## clean Si(001)-2x1, reaction SiH4(g) → SiH3* + H* (dissociative adsorption) at facing atoms of two dimer rows (bare Si and bare Si), cell cross-section 2.36 nm² parallel to the surface
RPBE//r2SCAN+rVV10 results
remark: not checked against measurements
adsorption energy before reaction (negative if bound): 0.16 eV

## α-quartz SiO2(0001) with 9.7 geminal silanols per nm², etch step (*O)2SiF(OH) + HCl(g) → (*O)2SiClF + H2O(g) (HCl replacing OH), 1.44 nm² cell
rev-vdW-DF2//r2SCAN+rVV10 results
remark: not checked against measurements
adsorption energy before reaction (negative if bound): -0.29 eV
reaction energy (from the separated reactants to the separated products): 0.63 eV
reaction energy (from the separated reactants to the adsorbed products, before desorption): 0.17 eV
desorption energy of the gaseous product: 0.46 eV

## β-Si3N4(0001) with a mixed termination of 6.0 NH2 nm⁻² and 6.0 NH nm⁻², etch step (*N)2(*NH)SiF + PF5(g) → (*N)2SiF2···*NH(PF4) (PF5 adding across the Si-N back bond (to *NH)), computational cell spanning 1.50 nm² in the surface plane
RPBE//r2SCAN+rVV10 results
remark: not checked against measurements
adsorption energy before reaction (negative if bound): 0.25 eV

## monolayer MoS2, etch step Cl2(g) → Cl (held as an anion, near the surface but with no covalent bond to it) + Cl (on 1 S) (Cl2 breaking its Cl-Cl bond), simulation cell with a 1.40 nm² cross-section parallel to the surface
r2SCAN+rVV10 results
remark: not checked against measurements
adsorption energy before reaction (negative if bound): -0.26 eV
reaction energy (from the separated reactants to the product): 0.88 eV

## H-terminated Si0.5Ge0.5(001)-(2×1), pseudomorphically strained to Si (−2.0%), reaction PH3(g) + H* → PH2* + H2(g) (exchange with a surface group; the two bonds swap partners) at a surface Si atom, cell cross-section 2.36 nm² parallel to the surface
ωB97M-V//r2SCAN+rVV10 results
remark: not checked against measurements; one random arrangement of the alloy
adsorption energy before reaction (negative if bound): -0.29 eV
reaction energy (from the separated reactants to the separated products): -0.21 eV
reaction energy (from the separated reactants to the adsorbed products, before desorption): -0.26 eV
desorption energy of the gaseous product: 0.05 eV

## H-covered 4H-SiC(000-1) surface with steps one bilayer high, reaction NH3(g) + H* → NH2* + H2(g) (exchange with a surface group; the two bonds swap partners) at a surface Si atom at a step's edge, cell cross-section 2.62 nm² parallel to the surface
HSE06-D3(BJ)//r2SCAN+rVV10 results
remark: not checked against measurements
adsorption energy before reaction (negative if bound): -0.24 eV
reaction energy (from the separated reactants to the separated products): -0.30 eV
reaction energy (from the separated reactants to the adsorbed products, before desorption): -0.38 eV
desorption energy of the gaseous product: 0.08 eV

## F-covered monoclinic ZrO2(-111), 18.0 F atoms/nm², ligand transfer F* + TiCl4 → Cl* + TiFCl3, which hands Cl to a top Zr atom (originally bonded to 5 F and 3 O), simulation cell with a 1.33 nm² cross-section parallel to the surface
HSE06-D3(BJ)//r2SCAN+rVV10 results
remark: not checked against measurements; the starting site has a lower form; the surface is metastable, as it has a lower form
adsorption energy before reaction (negative if bound): -1.13 eV
reaction energy (from the separated reactants to the adsorbed products, before desorption): -0.65 eV
reaction energy (from the separated reactants to the separated products, in the surface's lowest form found): 0.13 eV

## hydroxylated α-Al2O3(0001) with 15.3 bridging OH/nm², reaction O-H* + Hf(OMe)4 → O-Hf(OMe)3* + MeOH (first ligand exchange), cell cross-section 1.37 nm² parallel to the surface
rev-vdW-DF2//r2SCAN+rVV10 results
remark: not checked against measurements
adsorption energy before reaction (negative if bound): -1.71 eV
reaction energy (from the separated reactants to the separated products): -1.33 eV
reaction energy (from the separated reactants to the separated products, at the best site found): -1.41 eV
reaction energy (from the separated reactants to the adsorbed products, before desorption): -2.01 eV
desorption energy of the gaseous product: 0.67 eV